YGe2 in Cmcm
functional: DFT (r2SCAN)
modulus of rigidity: 49.9 GPa
modulus of elasticity: 124 GPa
Poisson ratio (ν): 0.24
volumetric mass density: 6.03 g/cm³
K: 77.3 GPa
AU: 0.77

Sn2Al3NiSc3 in P-62m, hexagonal
functional: DFT (r2SCAN)
modulus of rigidity: 53.2 GPa
modulus of elasticity: 133 GPa
Poisson ratio (ν): 0.25
volumetric mass density: 4.96 g/cm³
K: 88.4 GPa
AU: 0.50

Mg4Au2Zn in R-3m
functional: DFT (r2SCAN)
modulus of rigidity: 27.9 GPa
modulus of elasticity: 73.7 GPa
Poisson ratio (ν): 0.32
volumetric mass density: 6.96 g/cm³
K: 69.1 GPa
AU: 1.3

Ga2FeSe2S2 in C2, monoclinic
functional: DFT (r2SCAN)
modulus of rigidity: 25.8 GPa
modulus of elasticity: 64.9 GPa
Poisson ratio (ν): 0.26
volumetric mass density: 4.34 g/cm³
K: 44.7 GPa
AU: 1.0

Ga3Rh4MgSr2 in P-4m2, tetragonal
functional: DFT (r2SCAN)
modulus of rigidity: 36.5 GPa
modulus of elasticity: 97.2 GPa
Poisson ratio (ν): 0.33
volumetric mass density: 7.07 g/cm³
K: 97.1 GPa
AU: 0.18

GaAuV4C2 in P-6m2, hexagonal
functional: DFT (r2SCAN)
modulus of rigidity: 114 GPa
modulus of elasticity: 286 GPa
Poisson ratio (ν): 0.26
volumetric mass density: 8.50 g/cm³
K: 199 GPa
AU: 0.05

Ni13Fe3 in P-6m2, hexagonal
functional: DFT (r2SCAN)
modulus of rigidity: 102 GPa
modulus of elasticity: 264 GPa
Poisson ratio (ν): 0.29
volumetric mass density: 8.97 g/cm³
K: 211 GPa
AU: 0.20

Al4MnY in Pmma, orthorhombic
functional: DFT (r2SCAN)
modulus of rigidity: 65.7 GPa
modulus of elasticity: 158 GPa
Poisson ratio (ν): 0.20
volumetric mass density: 3.95 g/cm³
K: 89.1 GPa
AU: 0.20

InRh2Ta2 in I4/mmm, tetragonal
functional: DFT (r2SCAN)
modulus of rigidity: 47.8 GPa
modulus of elasticity: 132 GPa
Poisson ratio (ν): 0.38
volumetric mass density: 13.4 g/cm³
K: 182 GPa
AU: 1.6

Pt2Ag2O7 in Fd-3m, cubic
functional: DFT (r2SCAN)
modulus of rigidity: 82.7 GPa
modulus of elasticity: 216 GPa
Poisson ratio (ν): 0.30
volumetric mass density: 9.39 g/cm³
K: 183 GPa
AU: 0.02

CaY5Rh6 in Immm
functional: DFT (r2SCAN)
modulus of rigidity: 39.4 GPa
modulus of elasticity: 106 GPa
Poisson ratio (ν): 0.34
volumetric mass density: 7.69 g/cm³
K: 109 GPa
AU: 0.01

VB2O4 in C2/c, monoclinic
functional: r2SCAN+U
modulus of rigidity: 132 GPa
modulus of elasticity: 325 GPa
Poisson ratio (ν): 0.23
volumetric mass density: 4.04 g/cm³
K: 202 GPa
AU: 0.37